First-principles data

FeCo2Ge2 in Pmma, (100) surface, ending in half a plane of CoGe2 over FeCo by DFT (r2SCAN) => displacement of surface cobalt atoms away from the middle of the slab -0.26 Å
SrTi(PO4)2 in No. 15, (2 0 -1) surface, terminated by half a layer of SrO2 over 2 O, from the bulk band edges by hybrid DFT (HSE06) => E_vac − E_VBM 8.9 eV
Sr4Hf0.286Ti2.714O10 in No. 139, random solid solution by hybrid DFT (HSE06) => calculated fundamental gap including spin–orbit effects 3.41 eV, calculated Eg (direct) 3.76 eV, calculated bowing parameter b of the energy gap 1.53 eV
Sr2Ir in No. 225, (1 1 0) surface, terminated by Sr2Ir over Sr2Ir by DFT (r2SCAN) => surface energy 0.7 J m⁻²
GdAlO3 perovskite in Pnma, (010) surface, ending in half a plane of GdO over O by DFT (r2SCAN) => on-site magnetic moment μ of the outermost Gd atoms 6.77 Bohr magnetons
Mg6ZrO8 in No. 225, Al dopant on a Zr site by r2SCAN with HSE06 band edges (remark: further charges may be stable; The perfect crystal gains by a distortion that a defect or a carrier set off in another calculation, so it is probably unstable at 0 K, and these numbers are for the undistorted form; Its formation energy is below zero at every Fermi level, so either the crystal takes up this defect in bulk, or a competing phase that would limit it isn't listed) => ε(0/−) − Ev 1.48 eV, Ec − ε(0/−) 4.73 eV
CuAu-type InGaAs2, defect pair of a Be dopant on a Ga site and the Ga vacancy, chemically ordered alloy by hybrid DFT (HSE06) (remark: Be_Ga–v_Ga can rearrange into a lower defect; v_Ga can rearrange into a lower defect) => pair binding energy for Be_Ga^- + V_Ga^- ⇌ (Be_Ga–V_Ga)^2- (positive if bound) -0.15 eV, pair binding energy for Be_Ga^- + V_Ga^2- ⇌ (Be_Ga–V_Ga)^3- (positive if bound) -0.31 eV
juangodoyite Na2Cu(CO3)2 in P21/c, (001) surface, ending in NaO over CO by DFT (r2SCAN) => calculated surface bandgap Eg 1.36 eV
thoreaulite (SnTa2O6), Sn vacancy, defect formation energy minimized over growth conditions by r2SCAN with HSE06 band edges (remark: further charges may be stable) => energy of formation for net charge -1 with the electron chemical potential at the VBM 3.24 eV, energy of formation for net charge -2 with the electron chemical potential at the VBM 3.85 eV
BaGaF5 in No. 19, Si dopant on a Ga site by r2SCAN with HSE06 band edges (remark: further charges may be stable) => zero-phonon line for hole capture in charge state 0 6.50 eV, lattice relaxation energy for hole capture by the 0 charge state 2.69 eV, average phonon energy ⟨ħω⟩ for hole trapping at a defect of charge 0 45 meV, lower bound on the HR factor for hole capture at charge 0 59.8, classical hole capture barrier (q = 0) 1.34 eV, emission maximum assuming radiative hole capture by a center of charge 0 3.80 eV
3C-SiC, B hopping between interstitial positions, singly positive by RPA+ on r2SCAN's orbitals (remark: The lowest form's or the saddle's largest moves, in the smaller cell and then in HSE06, add up to over 0.8 Å, so HSE06's value is less sure; this method missed its lab check) => three-dimensional diffusion barrier 1.01 eV
LaScSb in I4/mmm, dilute Cu solute by r2SCAN+rVV10 (remark: it replaces Sb) => enthalpy of dissolution per solute atom at saturation 0.81 eV, misfit volume ΔV -9.4 Å³ per solute atom
TlGeS2 in Pnma, S vacancy, site 4c at 0.01 0.25 0.92, in the growth that favours it most by r2SCAN+rVV10 with HSE06 band edges (remark: further charges may be stable; From another starting structure this defect rearranged the whole cell, so a lower form exists, its energies are upper limits, and its levels may be wrong) => energy of formation for net charge 0 with the electron chemical potential at the VBM 0.53 eV
Mn2FeGe3 in No. 65, (0 0 1) surface, terminated by half a layer of Ge over Mn2FeGe by DFT (r2SCAN) => scalar surface stress ½ Tr f (positive if tensile) 0.5 N/m
BiS2 in No. 12, Br dopant on a S site, atomic position 4i: 0.16, 0, 0.84 by r2SCAN+rVV10 with HSE06 band edges => zero-phonon line for hole capture in charge state -1 0.90 eV, lattice relaxation energy for hole capture by the -1 charge state 0.48 eV, average phonon energy ⟨ħω⟩ for hole trapping at a defect of charge -1 20 meV, lower bound on the HR factor for hole capture at charge -1 23.6, classical hole capture barrier (q = -1) 0.09 eV, emission maximum assuming radiative hole capture by a center of charge -1 0.42 eV
V2Si in Pnma, (001) surface, ending in V over Si by DFT (r2SCAN) => displacement of surface vanadium atoms away from the middle of the slab -0.42 Å
MgGa2GeN4 in No. 121, N vacancy by hybrid DFT (HSE06) => ε(0/−) − Ev 3.22 eV, Ec − ε(0/−) 0.20 eV
La5Ru3Al2 in No. 199, tantalum dissolved at low concentration by DFT (r2SCAN) (remark: it replaces Al) => enthalpy of dissolution per solute atom at saturation 1.80 eV, misfit volume ΔV 7.7 Å³ per solute atom
Cs2Ac2ZrSe6 in No. 12, Mg dopant on an Ac site by r2SCAN+rVV10 with HSE06 band edges => ε(3+/+) − Ev 0.30 eV, Ec − ε(3+/+) 2.38 eV, ε(0/−) − Ev 1.06 eV, Ec − ε(0/−) 1.62 eV
InAsS in No. 11, (0 0 1) surface, terminated by S over In by r2SCAN+rVV10 => displacement of surface sulfur atoms away from the middle of the slab 0.52 Å
rhombohedral LaAlO3 in No. 167, diffusion of O-site N via O vacancies, singly positive by DFT (r2SCAN) => three-dimensional migration energy 1.22 eV, peak energy of the highest guest-atom jump 1.22 eV
chalcopyrite InAlAs2 in No. 122, Fe dopant on an In site by r2SCAN+rVV10 with HSE06 band edges => zero-phonon line for hole capture in charge state -1 0.93 eV, lattice relaxation energy for hole capture by the -1 charge state 0.08 eV, emission maximum assuming radiative hole capture by a center of charge -1 0.85 eV, emission bandwidth at 300 K for hole capture by a center of charge -1 0.15 eV
Hf3CN2 in Immm, (001) surface, ending in HfN over HfC by DFT (r2SCAN) => displacement of surface hafnium atoms away from the middle of the slab -0.07 Å, displacement of surface nitrogen atoms away from the middle of the slab -0.12 Å
Ti2O(PO4)2 in No. 2, Li in an interstitial position by r2SCAN with HSE06 band edges (remark: further charges may be stable) => emission bandwidth at 300 K for hole capture by a center of charge 0 0.76 eV